{"compound": "fully OH-covered Si-face 4H-SiC(0001) surface (one OH on each surface Si)", "system": "band of the Si-O stretch of OH bonded to Si (mixed with the motion of the slab's own bonds; bend of OH bonded to Si; 7 modes per cell) at the reacting site after the step O-H* + MoO2Cl2 → O-MoO2Cl* + HCl, 1.0 nm² supercell", "method": "r2SCAN+rVV10", "remark": "an idealized termination; the product may have lower forms", "harmonic wavenumber (intensity-weighted mean) [cm-1]": 882, "harmonic wavenumber with D in place of H [cm-1]": 844}
{"compound": "α-germanium", "system": "C_{Ge}–N_{Ge}, at the measured lattice, charge -1, C3v symmetry, local vibrational mode: the 3rd highest of 3, shared by the defect's N and C", "method": "DFT (PBEsol)", "remark": "the cell may be too small", "harmonic wavenumber (64-site cell, one k-point) [cm-1]": 300}
{"compound": "SiO2(101) (α-cristobalite, 4.9 single silanols/nm²)", "system": "band of the O-H stretch of hydrogen-bonded OH bonded to Si (one mode per cell) at the reacting site before the step Zn-O-H* + Hf(NMe2)4 → Zn-O-Hf(NMe2)3* + HNMe2 (earlier: ZnMe2 binds at O-H and loses Me as CH4, then H2O replaces the grafted group's Me with OH, releasing CH4), 1.6 nm² supercell", "method": "r2SCAN+rVV10", "remark": "such values missed their lab check in r2SCAN+rVV10", "harmonic wavenumber [cm-1]": 2988, "harmonic wavenumber with D in place of H [cm-1]": 2187}
{"compound": "Ru(0001) surface with a (2×2) overlayer of O in hcp hollows at 0.25 ML coverage", "system": "band of the umbrella of CH3 bonded to N (mixed with the antisymmetric deformation of CH3 bonded to N; 8 modes per cell) at the reacting site after the step Ti(NMe2)4 → Ti(NMe2)3* + NMe2*, 1.0 nm² supercell", "method": "r2SCAN+rVV10", "remark": "such values missed their lab check in r2SCAN+rVV10; the product may have lower forms", "harmonic wavenumber (intensity-weighted mean) [cm-1]": 1427, "harmonic wavenumber with D in place of H [cm-1]": 1072}
{"compound": "wurtzite zinc monoxide", "system": "Ga_{Zn}–N_{O}, charge 0, Cs symmetry, local vibrational mode: the 3rd highest of 4, mainly a stretch of Zn-N", "method": "HSE06 at r2SCAN's lattice", "remark": "its lab check passed, but had no case like this; may lie within the host's longitudinal optical band", "harmonic wavenumber [cm-1]": 610}
{"compound": "otherwise H-covered Si(110)", "system": "loss peak (mostly the Si-H stretch of SiH bonded to three Si) in the infrared difference spectrum (after less before, reacting groups only, field normal to the surface, 20 cm-1 line width) of the step BCl3(g) → BCl2* + Cl* (at two bonded surface atoms (bare Si and bare Si)), 1.3 nm² cell", "method": "r2SCAN+rVV10", "remark": "the product may have lower forms", "harmonic wavenumber [cm-1]": 2145}
{"compound": "a-InGaZnO4 surface at a coverage of 6.9 OH/nm²", "system": "band of the symmetric C-H stretch of CH3 bonded to C (2 modes per cell) at the reacting site before the step O-AlMe(OiPr)* + H2O → O-Al(OH)(OiPr)* + CH4 (earlier: AlMe2(OiPr) monomer binds at O-H and loses Me as CH4), 1.2 nm² supercell", "method": "DFT (PBEsol)", "remark": "such values missed their lab check in r2SCAN+rVV10; one small patch, and a learned potential made the glass", "harmonic wavenumber (intensity-weighted mean) [cm-1]": 2938}
{"compound": "clean monoclinic HfO2(-111) surface", "system": "band of the C-H stretch of CH3 bonded to N (the lower in wavenumber of 2 such; one mode per cell) at the reacting site after the step SiMe2(NMe2)2 → SiMe2(NMe2)* + NMe2*, 1.3 nm² supercell", "method": "r2SCAN+rVV10", "remark": "such values missed their lab check in r2SCAN+rVV10; the product may have lower forms", "harmonic wavenumber [cm-1]": 3078, "anharmonic wavenumber (Morse estimate) [cm-1]": 2948, "harmonic wavenumber with D in place of H [cm-1]": 2275}
{"compound": "OH/NH-terminated β-Si3N4(0001) (6.0 OH nm⁻², 6.0 NH nm⁻²)", "system": "loss peak (mostly the bend of NH bonded to two Si) in the infrared difference spectrum (after less before, reacting groups only, field normal to the surface, 20 cm-1 line width) of the step O-H* + HfCl4 → O-HfCl3* + HCl, 1.5 nm² supercell", "method": "r2SCAN+rVV10", "remark": "such values missed their lab check in r2SCAN+rVV10; the product may have lower forms", "harmonic wavenumber [cm-1]": 1209}
{"compound": "clean (111) surface of rhodium", "system": "band of the umbrella of CH3 bonded to O (one mode per cell) at the reacting site before the step OMe* → O* + CH3* (earlier: OMe is adsorbed alone), 1.0 nm² supercell", "method": "r2SCAN+rVV10", "remark": "such values missed their lab check in r2SCAN+rVV10", "harmonic wavenumber [cm-1]": 1439, "harmonic wavenumber with D in place of H [cm-1]": 1083}
{"compound": "bare W(110)", "system": "band of the C-O stretch of CO bonded to Mo (the highest in wavenumber of 3 such; one mode per cell) at the reacting site after the step Mo(CO)6 → Mo(CO)5* + CO*, 1.1 nm² cell", "method": "DFT (PBEsol)", "remark": "such values missed their lab check in r2SCAN+rVV10; the product may have lower forms", "harmonic wavenumber [cm-1]": 2059}
{"compound": "(2×1)-O on Mo(110), 0.5 ML, threefold hollow adsorption", "system": "band of the rock of CH3 bonded to Si (mixed with the antisymmetric Si-C stretch of CH3 bonded to Si; the 2nd highest in wavenumber of 3 such; 2 modes per cell) at the reacting site after the step SiMe3(NMe2) → SiMe3* + NMe2*, 1.1 nm² supercell", "method": "DFT (PBEsol)", "remark": "such values missed their lab check in r2SCAN+rVV10; the product may have lower forms", "harmonic wavenumber (intensity-weighted mean) [cm-1]": 738}
{"compound": "(OH + H)/AlN(10-10) at full coverage (one OH atop each surface Al, one H atop each surface N)", "system": "band of the Al-O stretch of OH bonded to Al and Hf (one mode per cell) at the reacting site after the step O-H* + Hf(NMe2)4 → O-Hf(NMe2)3* + HNMe2, 0.9 nm² supercell", "method": "r2SCAN+rVV10", "remark": "noisy force constants; the product may have lower forms", "harmonic wavenumber [cm-1]": 756, "harmonic wavenumber with D in place of H [cm-1]": 730}
{"compound": "2H-tungsten(IV) selenide", "system": "Cl_{Se}–H_{i}, 2H polytype, at the measured lattice, charge 0, Cs symmetry, local vibrational mode: the 3rd highest of 3, a bend or wag of H across its bonds to W and Cl", "method": "DFT (PBEsol)", "harmonic wavenumber [cm-1]": 605}
{"compound": "Si0.5Ge0.5(100) surface with OH on the dimer Si and H on the dimer Ge, in a zigzag pattern along each row", "system": "band of the Ge-H stretch of GeH bonded to three Si (one mode per cell) at the reacting site before the step O-H* + SiMe3(NMe2) → O-SiMe3* + HNMe2, 1.2 nm² supercell", "method": "rev-vdW-DF2", "remark": "one random arrangement of the alloy", "harmonic wavenumber [cm-1]": 1956}
{"compound": "clean (111) surface of iridium", "system": "band of the rock of CH3 bonded to Ir (2 modes per cell) at the reacting site before the step Me* + H* → CH4 (earlier: CH4 dissociates at a bond to H), 1.0 nm² supercell", "method": "r2SCAN+rVV10", "remark": "such values missed their lab check in r2SCAN+rVV10", "harmonic wavenumber (intensity-weighted mean) [cm-1]": 765, "harmonic wavenumber with D in place of H [cm-1]": 564}
{"compound": "zinc-blende GaAs", "space_group": "F-43m", "system": "interstitial O, charge -2, Td symmetry, local vibrational mode: the only one, 3-fold degenerate", "method": "HSE06 at r2SCAN's lattice", "harmonic wavenumber (64-site cell, one k-point) [cm-1]": 406}
{"compound": "α-Al2O3(0001) (hydroxylated, bridging OH: 15.3 nm⁻²)", "system": "gain peak (mostly the O-H stretch of hydrogen-bonded OH bonded to two Al; the lower in wavenumber of 2 such) in the infrared difference spectrum (after less before, reacting groups only, field normal to the surface, 20 cm-1 line width) of the step O-H* + (O)2MoF4* → (O)3MoF3* + HF (earlier: MoF6 binds at O-H and loses F as HF, then the grafted group loses F as HF to another O-H), 1.4 nm² supercell", "method": "r2SCAN+rVV10", "remark": "such values missed their lab check in r2SCAN+rVV10; the product may have lower forms", "harmonic wavenumber [cm-1]": 3564}
{"compound": "α-gallium mononitride", "system": "Zn_{Ga}–F_{i}, charge -1, Cs symmetry, local vibrational mode: the 3rd highest of 6, mostly of atoms other than the defect's F", "method": "PBEsol at r2SCAN's lattice", "remark": "may lie within the host's longitudinal optical band", "harmonic wavenumber [cm-1]": 729}
{"compound": "rutile germanium(IV) oxide", "system": "Ga_{Ge}–N_{O}, charge +4, C1 symmetry, local vibrational mode: the highest of 2 found about its light atoms, mainly a stretch of O-N", "method": "HSE06 at r2SCAN's lattice", "remark": "its lab check passed, but had no case like this", "harmonic wavenumber [cm-1]": 1379}
{"compound": "clean (111) surface of silver", "system": "band of the antisymmetric Ag-N stretch of N bonded to two Ag and two C (mixed with the torsion of CH3 bonded to N; skeletal bend at N bonded to two Ag and two C; one mode per cell) at the reacting site after the step SiMe3(NMe2) → SiMe3* + NMe2*, 1.2 nm² supercell", "method": "DFT (PBEsol)", "remark": "such values missed their lab check in r2SCAN+rVV10; the product may have lower forms", "harmonic wavenumber [cm-1]": 335}
{"compound": "zinc-blende InP", "space_group": "F-43m", "system": "Mg on In's site next to Si on In's site, charge 0, Cs symmetry, local vibrational mode: the 3rd highest of 12 found about its light atoms", "method": "HSE06 at r2SCAN's lattice", "remark": "further local modes may be missing", "harmonic wavenumber (64-site cell, one k-point) [cm-1]": 411}
{"compound": "zinc-blende AlAs", "space_group": "F-43m", "system": "Be on Al's site next to a vacancy of As, charge -1, Cs symmetry, local vibrational mode: the 2nd highest of 3", "method": "RPBE at r2SCAN's lattice", "harmonic wavenumber (64-site cell, one k-point) [cm-1]": 556}
{"compound": "A-type lanthanum sesquioxide", "system": "Al_{La}–N_{O}, charge +2, at a 4-fold site of O, C1 symmetry, local vibrational mode: the highest of 5, mainly a stretch of O-N", "method": "RPBE at r2SCAN's lattice", "remark": "its lab check passed, but had no case like this", "harmonic wavenumber [cm-1]": 1005}